BaAg2Zn2 (I4/mmm), (100) surface, 9.4 Å film by r2SCAN meta-GGA => work function Φ 3.2 eV
MnP-type WP (Pnma), (010) surface, 8.1 Å film by DFT (PBEsol) => work function Φ 4.6 eV
MgScS$_{2}$(11-20) surface (R-3m), 7.2 Å film by HSE06 hybrid DFT => work function Φ 2.9 eV
Pd$_{4}$AgSn(100) surface (C2/m), 16.8 Å film by r2SCAN+D3(BJ) => work function Φ 4.5 eV